{"compound": "In-Zn-O in the amorphous phase (In:Zn at. ratio 1:5)", "system": "Zn atom (bonded to 5 O; to 4 O without the defect; 3.92 Å from the defect) at interstitial H (charge -1; as H on metal; nearest metals Zn at 1.6 Å, Zn at 1.9 Å, Zn at 2.4 Å, Zn at 2.4 Å and Zn at 2.9 Å)", "method": "DFT (r2SCAN)", "remark": "not checked against measurements; a learned potential made the glass; usually not the lowest form at this charge; without the cell's charged background, about 0.2 eV higher per unit of positive charge; with the core hole its sign may differ", "Zn 1s binding energy shift in the initial-state approximation, relative to the Zn mean in the pristine film [eV]": -0.10, "initial-state ΔBE(Zn 1s) vs. the same atom without the defect [eV]": -0.15}
{"compound": "a-InGaZnO (In:Ga:Zn = 2:1:3)", "system": "O atom (bonded to 2 In and 2 Zn; 3.21 Å from the defect) at interstitial H (charge +1; as a hydroxyl; nearest metals Zn at 2.3 Å, Zn at 2.4 Å, Ga at 2.5 Å, In at 2.9 Å and In at 2.9 Å)", "method": "HSE06 on r2SCAN geometries", "remark": "such values missed their lab check; a learned potential made the glass", "¹⁷O quadrupole coupling C_Q (eQV_zz/h) [MHz]": -1.44}
{"compound": "Mo(110)-(2×1) with 0.5 ML of O in threefold hollow sites", "system": "surface Mo atom (bonded to H, O and 10 Mo; 1.1 Å below the adsorbate-free surface's top heavy atom) beside the adsorbed product of the step N2H4 → NHNH2* + H* (N2H4 dissociates at a bond to H), coverage 0.89 × 10¹⁴ cm⁻²", "method": "r2SCAN on r2SCAN+rVV10 geometries", "remark": "the product may have lower forms", "atoms-in-molecules (AIM) charge on Mo in the ground state [e]": 0.52, "Bader charge of Mo with the core hole (hole charge included) [e]": 0.07}
{"compound": "gas-phase ion-pair formation e⁻ + W(tBu)Cl5 → WCl5⁻ + tBu⁺ + e⁻", "method": "r2SCAN-D4//ωB97X-D3(BJ)", "remark": "not checked against measurements", "0 K thermochemical threshold energy [eV]": 4.18}
{"compound": "amorphous HfO2 with 6.7 OH/nm²", "system": "MoO2Cl2 adsorbed on a full inhibitor layer of ethanol (bound by EtOH + OH* → C2H5O* + H2O; 5.9 per nm²), 1.19 nm² of surface per supercell", "method": "transition-state theory on optB88-vdW//r2SCAN+rVV10", "remark": "not checked against measurements; one patch of a glass that a learned potential made; with estimated vibrations", "log10 of the rate coefficient for molecular desorption in s⁻¹ at 250 °C": 11.1, "log10 of the rate coefficient for molecular desorption in s⁻¹ at 400 °C": 12.3, "log10 of the rate coefficient for molecular desorption in s⁻¹ at 550 °C": 13.1}
{"compound": "otherwise H-passivated Si(001)-2×1 surface", "system": "reaction GeCl2(g) → GeCl2* (addition to dangling bonds; the Ge atom bridges the two sites) at the two atoms of one dimer (bare Ge and bare Ge), slab model with a 2.36 nm² lateral cell", "method": "r2SCAN+rVV10", "remark": "this method missed its lab check on barriers; no saddle was found; the barrier from the intact adsorbed state is unknown", "Ea from the start of the path [eV]": 0.00}
{"compound": "MoBe12", "space_group": "I4/mmm", "system": "r2SCAN structure", "method": "r2SCAN + spin-orbit coupling", "Sharvin conductance per unit area through the (001) plane [×10¹⁵ S/m²]": 0.424, "Sharvin conductance per unit area through the (100) plane [×10¹⁵ S/m²]": 0.297, "Sharvin conductance per unit area through the (110) plane [×10¹⁵ S/m²]": 0.311, "Sharvin conductance per unit area through the (101) plane [×10¹⁵ S/m²]": 0.397, "Sharvin conductance per unit area through the (111) plane [×10¹⁵ S/m²]": 0.381}
{"compound": "gas-phase dissociative ionization e⁻ + SiMe2(CF3) → SiMe2⁺ + CF3 + 2 e⁻", "method": "r2SCAN-D4//ωB97X-D3(BJ)", "remark": "not checked against measurements", "0 K thermochemical threshold energy [eV]": 10.29}
{"compound": "gas-phase reaction MoO2Cl2(py) → MoO2Cl2 + pyridine", "system": "py: pyridine", "method": "PBE0-D3(BJ)", "reactant Mo-N distance to the leaving group [Å]": 2.301, "sum of Wiberg-Mayer bond orders to the leaving ligand": 0.32, "relaxed bond stiffness (inverse compliance) of the bond being cleaved [N/m]": 98, "Σq_Bader over the atoms of the leaving ligand, reactant state [e]": 0.16, "De (frozen fragment geometries) [kJ/mol]": 138}
{"compound": "bilayer WSe2 (0° twist, sliding from AbA BcB to AbA CaC)", "system": "vertical pressure Pz = 8 GPa, site labels in bottom-up order, uppercase anions", "method": "r2SCAN+rVV10", "remark": "not checked against measurements", "single-layer 2D elastic constant C11 [N/m]": 132.2, "single-layer 2D elastic constant C12 [N/m]": 25.9}
{"compound": "gas-phase reaction MoH2Cp2 → MoH2Cp + Cp", "method": "ωB97M(2)//PBE0-D3(BJ)", "remark": "not checked against measurements; far from the other functionals; a ground state's spin is unsure", "enthalpy of reaction at 298 K [kJ/mol]": 544.6}
{"compound": "interstitial O2 molecule in a-GaZnO with Ga:Zn = 5:1", "system": "charge state 0, triplet O2, neither O atom bonded to a metal", "method": "DFT (r2SCAN)", "remark": "a learned potential made the glass", "r(O–O) [Å]": 1.209, "ω_max of the defect (harmonic, host fixed) [cm-1]": 1565, "mean Bader charge on those oxygen atoms [e]": -0.05}
{"compound": "a-InGaZnO (In:Ga:Zn = 2:1:1)", "system": "O atom (bonded to 1 In and 2 Zn at 1.92 to 2.08 Å), sample 2, generated by quenching, no defect introduced", "method": "HSE06 on r2SCAN geometries", "remark": "such values missed their lab check; a learned potential made the glass", "¹⁷O quadrupole coupling C_Q (eQV_zz/h) [MHz]": 2.80}
{"compound": "amorphous InGaZnO4 containing an O_i defect", "system": "at a site where it rests at charge 0 as a peroxide ion, with O bonded to Ga at 2.04 Å, Zn at 2.16 Å, In at 2.27 Å, and O bonded to Ga at 2.06 Å, Ga at 2.15 Å, In at 2.42 Å, Fermi level at the conduction band minimum, against ½O2", "method": "DFT (r2SCAN)", "remark": "a learned potential made the glass; not checked against measurements, and a related check on crystals missed; one site in one model", "defect formation energy, q = 0 [eV]": 0.57, "defect formation energy, q = -2 [eV]": -0.63}
{"compound": "gaseous RhF2Cl", "system": "name: chlorodifluororhodium", "method": "ωB97M-V//ωB97X-D3(BJ)", "remark": "not checked against measurements", "vertical ionization energy [eV]": 11.12, "adiabatic ionisation energy [eV]": 11.06, "electron affinity at the fixed neutral geometry [eV]": 3.43}
{"compound": "In-Ga-O in the amorphous phase (In:Ga at. ratio 1:1)", "system": "O atom (bonded to 4 In; to 3 In and 1 Ga without the defect; 3.38 Å from the defect) at interstitial H (charge -1; as a hydroxyl; nearest metals Ga at 2.4 Å, In at 2.6 Å, In at 2.7 Å, Ga at 2.8 Å and Ga at 2.9 Å)", "method": "DFT (r2SCAN)", "remark": "such values missed their lab check; a learned potential made the glass; the structure isn't a minimum in HSE06; metals trap two of the electrons, and in HSE06 such forms are almost never as stable as charge +1; includes a lasting rearrangement of the glass; the sign means little, as η is near 1", "¹⁷O quadrupole coupling C_Q (eQV_zz/h) [MHz]": -2.75, "quadrupolar asymmetry parameter ηQ": 0.98}
{"compound": "a-InGaZnO (In:Ga:Zn = 2:1:2)", "system": "O atom (bonded to 3 In and 1 Zn; 3.39 Å from the defect) at an O vacancy (charge +2; the missing O was bonded to 2 In, 1 Ga and 1 Zn; nearest metals Ga at 2.1 Å, Zn at 2.4 Å, In at 2.4 Å, In at 2.6 Å and Ga at 3.2 Å)", "method": "HSE06 on r2SCAN geometries", "remark": "such values missed their lab check; a learned potential made the glass", "¹⁷O quadrupole coupling C_Q (eQV_zz/h) [MHz]": 1.28}
{"compound": "an O vacancy with added H near the interface of amorphous Al2O3 on β-Ga2O3(-201)", "system": "1.1 Å into the amorphous Al2O3 from interface 1", "method": "HISS", "remark": "one site in one model; not checked against measurements", "Eb(H) at constant q = +1 (vs. free H atom, Eb > 0 means bound) [eV]": 3.84, "binding energy (positive if bound) relative to a free H atom (Fermi level at the CBM of β-Ga2O3) [eV]": 2.61}
{"compound": "product complex of the gas-phase ligand exchange Pt(CH3)2(cod) + BH3 → PtH(CH3)(cod) + BH2CH3", "system": "singlet; cod: 1,5-cyclooctadiene", "method": "r2SCAN-D4//ωB97X-D3(BJ)", "remark": "not checked against measurements", "H(298 K) − ΣH(free reactants, 298 K) [kJ/mol]": -143.8}
{"compound": "Si (Fd-3m) doped with 0.781 at.% substitutional Ge (3.9×10²⁰ cm⁻³)", "system": "non-SOC calculation, ordered array of neutral impurities, host at its undoped r2SCAN lattice constants", "method": "TASK on r2SCAN geometries", "remark": "not checked against measurements", "relative conduction band velocity at EF assuming one electron per dopant (doped over undoped, with the dopant-array band-folding correction)": 1, "unfolded conduction-band spectral weight at the Fermi level expected for one electron per dopant [%]": 99, "projection of the conduction band onto Ge atoms at the Fermi energy for one electron per dopant atom [%]": 1.0, "projected weight of the undoped conduction band on the atom to be replaced, at the level one electron per dopant would reach [%]": 0.8}
{"compound": "TaN(001)/a-HfO2/TaN(001) stack", "system": "N atom (bonded to 5 Ta at 2.13 to 2.34 Å and 1 Hf at 2.63 Å; in the electrode's outer plane) in a stack", "method": "DFT (r2SCAN)", "remark": "one small model of the interface", "nitrogen net charge from Bader partitioning of the ground-state density [e]": -1.75}
{"compound": "the gas-phase dissociative ionization e⁻ + GaCl2(NEt2) → GaCl2 + NEt2⁺ (rearranged) + 2 e⁻", "method": "PBE0-D3(BJ)//ωB97X-D3(BJ)", "remark": "not checked against measurements", "0 K thermochemical threshold energy [eV]": 8.15}
{"compound": "SiO2 (amorphous, dried, strained exposed Si, 1.4 free OH/nm²)", "system": "reaction MoO2Cl2 → MoO2Cl2* (in which the surface's O-Si bond parts) at a full inhibitor layer of butanethiol (bound by BuSH → C4H9S* + H*; 0.7 per nm²), in-plane cell area 1.45 nm², pressure of the gas 10 Pa", "method": "transition-state theory on ωB97M-V//r2SCAN+rVV10", "remark": "not checked against measurements; an unconfirmed saddle; one patch of a glass that a learned potential made; the product can fall back, so it assumes a further step that takes 1 s; the slab has a lower form; with estimated vibrations", "lg(r_net / s⁻¹) per site, competing pathways excluded, T = 250 °C": -0.9, "lg(r_net / s⁻¹) per site, competing pathways excluded, T = 400 °C": -3.8, "lg(r_net / s⁻¹) per site, competing pathways excluded, T = 550 °C": -5.6}
{"compound": "isolated neutral Fe–Cu atom pair", "system": "lowest-energy electronic solution found, vs. two non-interacting atoms", "method": "scalar-relativistic ωB97M-V", "remark": "not checked against measurements", "interatomic potential energy U(r) at r = 0.25 Å [eV]": 8049.8, "interatomic potential energy U(r) at r = 0.3 Å [eV]": 5206.3, "interatomic potential energy U(r) at r = 0.35 Å [eV]": 3556.4, "interatomic potential energy U(r) at r = 0.4 Å [eV]": 2483.6, "interatomic potential energy U(r) at r = 0.45 Å [eV]": 1700.4, "interatomic potential energy U(r) at r = 0.5 Å [eV]": 1187.2}
{"compound": "clean W(110)", "system": "tetrakis(dimethylamido)hafnium adsorbed on a full inhibitor layer of butanal (bound by butanal → C4H7O* + ½ H2; 4.0 per nm²), 1.48 nm² of surface per supercell", "method": "rev-vdW-DF2//r2SCAN+rVV10", "remark": "not checked against measurements", "molecular adsorption energy (negative if bound) [eV]": -0.57}
{"compound": "4H-silicon carbide", "space_group": "P63mc", "system": "Zn at the Si position (ZnSi), 4H polytype, neutral defect on the hexagonal Si site with 2 unpaired electrons", "method": "DFT (r2SCAN)", "remark": "rough, as its electronic state depends on the k-points", "separation between zinc and its 4th closest neighboring carbon atom [Å]": 2.11, "Zn–C stretching force constant for the 4th nearest C atom [eV/Å²]": 2.2}
{"compound": "aqueous oxidation of the Si-Si bond of SiH2(SiH3)-SiH3 (a cluster model of silicon) by H2O2 with H3O⁺", "system": "one-step oxidation by 1 molar preassociated etchant with 3 added explicit waters", "method": "DLPNO-CCSD(T)/CBS//B3LYP-D4 plus ωB97M-V/SMD solvation", "remark": "this method missed its lab check", "relative Gibbs energy of the pre-reactive complex (25 °C, separated reactants as zero) [kJ/mol]": 23.6, "Gibbs energy of the transition state relative to the separated reactants (2 Si-O bonds form, Si-Si breaks, O-O breaks and 2 H transfers, 25 °C) [kJ/mol]": 125.5, "Gibbs free energy of the product complex relative to the separated reactants at 25 °C [kJ/mol]": -478.8}
{"compound": "pseudomorphic Co on bare cubic TaN(100)", "method": "r2SCAN+rVV10", "εxx = εyy relative to bcc (100) at equal atomic volume (positive = tension) [%]": 12.3}
{"compound": "amorphous In-Zn oxide (In:Zn = 1:1)", "system": "Zn atom (bonded to 4 O; 3.32 Å from the defect) at an O vacancy (charge 0; the missing O was bonded to 2 In and 3 Zn; nearest metals Zn at 1.7 Å, In at 2.0 Å, Zn at 2.2 Å, Zn at 2.6 Å and In at 2.6 Å)", "method": "LAK on r2SCAN geometries", "remark": "such values missed their lab check; a learned potential made the glass", "⁶⁷Zn NMR quadrupolar coupling parameter C_Q [MHz]": 16.4}
{"compound": "hydroxylated m-ZrO2(-111) slab carrying 4.5 bridging OH per nm²", "system": "reaction O-H* + MoCl5 → O-MoCl4* + HCl at a full inhibitor layer of (dimethylamino)trimethylsilane (bound by SiMe3(NMe2) + H* → SiC3H9* + C2H7N; 3.0 per nm²), less one molecule per cell,, in-plane cell area 1.33 nm², pressure of the gas 10 Pa", "method": "transition-state theory on optB88-vdW//r2SCAN+rVV10", "remark": "not checked against measurements; from a constrained structure, not a true saddle; with estimated vibrations", "lg(r_net / s⁻¹) per site, competing pathways excluded, T = 250 °C": 4.1, "lg(r_net / s⁻¹) per site, competing pathways excluded, T = 400 °C": 4.1, "lg(r_net / s⁻¹) per site, competing pathways excluded, T = 550 °C": 4.0}
{"compound": "amorphous In-Zn oxide (In:Zn = 1:3)", "system": "In atom (bonded to 5 O; to 6 O without the defect; 2.62 Å from the defect) at an O vacancy holding two H (charge +2; as one H on metal and a hydroxyl; the missing O was bonded to 2 In and 2 Zn; nearest metals Zn at 1.8 Å, Zn at 2.3 Å, In at 2.5 Å, In at 2.6 Å and Zn at 2.8 Å)", "method": "DFT (r2SCAN)", "remark": "such values missed their lab check, which had only other elements; a learned potential made the glass", "¹¹⁵In NQCC (C_Q) [MHz]": 350, "quadrupolar asymmetry parameter ηQ": 0.13}
{"compound": "hydroxylated (0001) surface of wurtzite ZnO with 5.6 bridging OH groups per nm²", "system": "C atom (bonded to 2 H, O and C) of intact adsorbed EtOH, coverage 0.92 × 10¹⁴ cm⁻²", "method": "r2SCAN ΔSCF on r2SCAN+rVV10 geometries", "remark": "not checked against measurements; the slab has an unscreened polarization field; at best metastable, as a reacted form is lower; a bond of the surface opens", "core-level C 1s binding-energy shift (relative to C bonded to 2 H, O and C in gaseous EtOH) [eV]": -2.27, "initial-state part of the C 1s shift (relative to C bonded to 2 H, O and C in gaseous EtOH) [eV]": -0.74, "final-state (screening) part of the C 1s shift (relative to C bonded to 2 H, O and C in gaseous EtOH) [eV]": -1.53}